First-principles data

RPBE//r2SCAN+rVV10 gives a full inhibitor layer of ethanethiol (bound by EtSH → C2H5S* + ½ H2) on pristine Mo(110) (surface cell area 1.54 nm², 5.9 molecules nm⁻²) (remark: r2SCAN+rVV10 missed its lab check on layers' densities and losses) a mean energy of reaction per molecule of -1.38 eV and a reaction energy for re-adsorption of the most weakly bound molecule of -0.59 eV.
LAK on r2SCAN geometries gives a Ga atom (bonded to 4 O; 3.69 Å from the defect) at an O vacancy (charge 0; the missing O was bonded to 1 In, 1 Ga and 2 Zn; nearest metals Ga at 1.7 Å, Zn at 1.7 Å, In at 2.6 Å, Zn at 2.8 Å and Ga at 3.7 Å) in melt-quenched amorphous InGaZnO4 (quench rate 3 K/ps) (remark: such values missed their lab check; a learned potential made the glass) a ⁷¹Ga quadrupolar coupling constant C_Q of 5.3 MHz.
HSE06+rVV10 on r2SCAN+rVV10 geometries gives isolated Rh atom on defective free-standing ML InSe (one V_Se, upper face) (remark: the same calculation in r2SCAN+rVV10 missed its lab check) an E_sheet + E_free atom − E_sheet+atom at the most stable site of 5.93 eV, a saddle-point energy for passing through, measured from the free-atom limit of -2.70 eV, a relative energy of the deepest site (zero: adatom on pristine sheet) of -2.85 eV and a transition-state energy for passing through the sheet, relative to an adatom on the pristine sheet of 0.39 eV.
HSE06-D3(BJ)//r2SCAN+rVV10 predicts that an inhibitor layer of hexafluoroacetylacetone (enol) (bound by Hhfac + OH* → C5HO2F6* + H2O) on amorphous SiO2 with 4.1 OH/nm² (supercell area of 1.45 nm²) (remark: r2SCAN+rVV10 missed its lab check on layers' densities and losses; one patch of a glass that a learned potential made; the full layer is unfavourable at 200 °C and 100 Pa; the slab has a lower form; this layer may not form) has a ΔE_rxn per added molecule, 2.1 → 2.8 nm⁻² of 0.61 eV and a ΔE_rxn per added molecule, 2.8 → 3.4 nm⁻² of 1.33 eV.
HSE06-D3(BJ)//r2SCAN+rVV10 predicts that tricarbonyl(trimethylenemethane)ruthenium adsorbed on a full inhibitor layer of butylphosphonic acid (bound by BuPO3H2 + OH* → PC4H10O3* + H2O; 3.4 per nm²), less one molecule per cell, on amorphous TiO2 with 4.1 OH/nm² (supercell area of 1.46 nm²) (remark: not checked against measurements; a better pose may have been missed; one patch of a glass that a learned potential made; the reference layer relaxed to a lower form) has an E_ads of the molecule (negative = bound) of -0.56 eV.
RPBE gives a 4-atom W cluster on Rh(111) (lowest form found, unreacted with the surface) (remark: the same calculation in r2SCAN+rVV10 missed its lab check) an E_b/n relative to isolated adatoms (positive = attractive) of 0.28 eV, a detachment energy of one atom to an isolated adatom of 0.45 eV, an E_f/atom, referenced to the bulk metal of 1.47 eV, a mean adsorption energy per atom relative to free atoms (positive = exothermic) of 6.19 eV and an energy to split into supported clusters of 2 and 2 atoms of 1.64 eV.
ωB97M-V//r2SCAN+rVV10 with a CCSD(T) cluster correction gives the reaction SiH4(g) + H* → SiH3* + H2(g) (exchange with a surface group; the molecule's Si atom gives one of its own H atoms to the leaving group, and takes the surface's) at a surface Si atom on hydrogen-terminated Si(001)-2×1 surface, in-plane strain −1.5% (positive = tensile) (surface supercell of 2.29 nm²) (remark: not checked against measurements) an adsorption energy before reaction (negative if bound) of -0.24 eV, an E_rxn (separated products vs. separated reactants) of -0.14 eV, an E(adsorbed products) − E(separated reactants), before desorption of -0.19 eV and a desorption energy E_des (gaseous product) of 0.05 eV.
r2SCAN+rVV10//rev-vdW-DF2 gives the surface step CH3C(O)NCH* + O* → CH3C(O)NC* + OH* on the (0001) face of ruthenium (remark: not checked against measurements) a ΔE_rxn (species adsorbed separately) of 0.45 eV.
r2SCAN+rVV10 predicts that a single Cu adatom at an A step (with a square microfacet), with Ta in every second site of its edge, of Cu(111) (remark: this method missed its lab check on barriers; the added element's arrangement is assumed) has a terrace migration energy for hopping, upper terrace of 0.068 eV, a hopping activation energy along the base of the step of 0.396 eV, a descent saddle-point energy for the hop mechanism, relative to the upper-edge adsorption site of 0.376 eV, a Schwoebel barrier for hopping over the step edge (descent saddle less terrace saddle) of 0.022 eV, an exchange barrier for interlayer transport down the step, measured from the upper-edge site of 0.086 eV and an Ehrlich–Schwoebel barrier for exchange (step-descent saddle energy minus terrace saddle energy) of -0.268 eV.
DFT (r2SCAN) predicts that a regular Si-N bond near the interface of nitrided SiO2 on 4H-SiC(11-20) (0.8 Å into the 4H-SiC from interface 1, total charge 0, reaction: among the atoms of Si-N + H2O, a step that breaks Si-O and O-H and forms Si-O, Si-O and N-H) (remark: one path at one site in one model; a more direct path may be much lower; not checked against measurements) has a barrier for the forward reaction of 1.87 eV and a reverse reaction barrier of 1.28 eV.
DFT (r2SCAN) gives an O atom (bonded to 1 In and 3 Zn; 3.12 Å from the defect) at an O vacancy holding one H (charge +1; as H on metal; the missing O was bonded to 1 In, 1 Ga and 2 Zn; nearest metals Zn at 2.0 Å, Zn at 2.0 Å, Ga at 2.2 Å, In at 2.9 Å and Zn at 3.1 Å) in a-InGaZnO (In:Ga:Zn = 2:1:2) (remark: not checked against measurements; a learned potential made the glass; includes a lasting rearrangement of the glass; without the cell's charged background, about 0.2 eV higher per unit of positive charge; with the core hole its sign may differ) an initial-state ΔBE(O 1s) vs. the O mean in the defect-free film of 0.54 eV and an initial-state O 1s core-level binding energy shift relative to the same atom in the defect-free structure of 0.37 eV.
rev-vdW-DF2//r2SCAN+rVV10 gives the reaction [C2H2N3]* + MoO2Cl2 → Cl* + [C2H2N3]MoO2Cl at a full inhibitor layer of 1,2,4-triazole (bound by triazole + NH2* → C2H2N3* + NH3; 3.4 per nm²), less one molecule per cell, on a-Si3N4 slab terminated by NH2 (4.3 nm⁻²) and NH (4.3 nm⁻²) (supercell area of 1.16 nm²) (remark: not checked against measurements; its edge-sharing tetrahedra may be unusually reactive; one patch of a glass that a learned potential made; the slab has a lower form) an energy of the transition state with respect to the separated reactants of 1.42 eV, an activation energy E_a referenced to the adsorbed state of 2.66 eV, an energy change of reaction from isolated reactants to adsorbed products of -0.27 eV and a reaction energy including product desorption, relative to the separated reactants of 0.36 eV.
RPBE//rev-vdW-DF2 predicts that atomic H adsorbed on Al-terminated RuAl(100) precovered with 14.9 F per nm² (1.07 nm² cell) (remark: the same calculation in rev-vdW-DF2 missed its lab check on clean surfaces; the surface itself rearranges) has a formation energy E_f with respect to gaseous H2 of -0.21 eV and an E_ads − E_ads(clean surface), positive if weaker of -0.05 eV.
HISS gives a Ga dangling bond with two As and one O back-bond near the Al2O3/Ga-terminated GaAs(001) interface (interface 1 (cation-terminated upper (001) face of GaAs under Al2O3), 0.7 Å into GaAs) (remark: one site in one model; shallow levels aren't counted) a lowest-energy charge state with the Fermi level at the GaAs valence band edge of 1 e and an equilibrium charge state with E_F at the conduction band edge of GaAs of -1 e.
scalar-relativistic r2SCAN predicts that an isolated pair of neutral Ne and Pb atoms (lowest electronic state found, positive if the Pb end is positive) has a dipole moment μ at an interatomic distance of 0.6 Å of -1.26 D, a dipole moment μ at an interatomic distance of 0.7 Å of -0.25 D, a dipole moment μ at an interatomic distance of 0.8 Å of -0.30 D, a dipole moment μ at an interatomic distance of 0.9 Å of -3.63 D, a dipole moment μ at an interatomic distance of 1 Å of -5.82 D and a dipole moment μ at an interatomic distance of 1.1 Å of -4.80 D.
RPBE on rev-vdW-DF2 geometries gives single Zr atom on freestanding 1H-phase NbS2 monolayer with two S vacancies on opposite faces at nearest sites (remark: the same calculation in r2SCAN+rVV10 missed its lab check; a lower state that displaces an atom of the sheet isn't counted) an E_sheet + E_free atom − E_sheet+atom at the most stable site of 6.62 eV and a relative energy of the deepest site (zero: adatom on pristine sheet) of 0.49 eV.
HSE06 on r2SCAN+rVV10 geometries predicts that polar orthorhombic (Pca21) ZrO2 with Si on 6.25% of the cation sites (clamped to the polar phase's (111) plane at -1% biaxial strain, in its own lowest orientation, one quasi-random Zr30Si2O64 cell) (remark: not checked against measurements) has a calculated bandgap (counting any defect levels) of 5.5 eV.
r2SCAN+rVV10 gives the reaction C2H4(g) → C2H4* (addition to dangling bonds; one C atom bonds to the bare site) at a bare Si atom on 4H-SiC(11-20) with H on all other sites (next to an H-covered C atom, in-plane cell area 1.07 nm²) (remark: not checked against measurements) a reaction energy with the separated reactants as the zero of energy, to the product of -1.09 eV.
ωB97M-V//r2SCAN+rVV10 predicts that the reaction In* + NH3(g) → In(NH3)* at a top In atom (originally bonded to 3 O and 3 F) on surface-fluorinated bixbyite In2O3(111) (F coverage: 3.4 atoms/nm²) (cell area 1.78 nm²) (remark: not checked against measurements; a state may be metastable) has an energy of reaction for ligand uptake of -0.85 eV.
DFT (r2SCAN) predicts that N-substituted t-phase HfO2 (space group P42/nmc), 6.25% of anion sites N, 3.12% of O sites vacant for charge compensation (Hf32O58N4 supercell, cell shape and volume relaxed to zero stress) (remark: not checked against measurements; the tetragonal cell is distorted, and is tetragonal only on average) has a min(a_pc, b_pc, c_pc) of 5.070 Å, an intermediate axis length of the pseudocubic unit cell of 5.093 Å and a longest pseudocubic lattice parameter of 5.154 Å.
B3LYP-D4/C-PCM with no outer waters predicts that the [MoOF3(OH)(H2O)]⁻ anion in water (distorted octahedral, S = 1/2) has a highest harmonic frequency of 3837 cm⁻¹.
DFT (r2SCAN) predicts that a substrate-free layer, 0.48 nm thick, parallel to the (111) plane of cubic Au (space group Fm-3m) (2 ML, T = 300 K, I ∥ [1-21]) (remark: not checked against measurements) has a Sharvin conductance per unit width with E_F shifted by -0.2 eV of 5.30 G₀/nm, a Sharvin conductance per unit width with E_F shifted by -0.1 eV of 5.56 G₀/nm, a Sharvin conductance per unit width with E_F shifted by +0.1 eV of 5.71 G₀/nm and a Sharvin conductance per unit width with E_F shifted by +0.2 eV of 5.54 G₀/nm.
DFT (r2SCAN) gives ZnO (P63mc) with Nb on 2.78% of the Zn sites (1.2×10²¹ cm⁻³) (periodic array of neutral dopants, at the undoped r2SCAN lattice, site symmetry m, no spin-orbit coupling) (remark: the same calculation in HSE06 missed its lab check; another form is close in energy, and other methods may prefer it; dopant states pin the Fermi level, so the carrier count is an estimate) a ΔE_BM (pristine host, rigid-band model, equal electron density) of 1.538 eV, an optical effective mass for the same electron doping modeled by a rigid Fermi-level shift in the undoped host of 0.503 m0 and an unscreened free-carrier plasma energy from rigid filling of the undoped host's conduction bands to the same electron concentration of 2.05 eV.
vdW-DF2 gives SiH3(NEt2) adsorbed on bare CoSi2(111), ending in a Si-Co-Si trilayer (coverage 0.91 per nm², reacted: split into SiC4H12N (on Co and Si) and H (on Co and Si), 1 Si-H bond opened) (remark: not checked against measurements; other products may be lower) an adsorption energy of the reacted state relative to the gas-phase molecule (negative if exothermic) of -0.96 eV.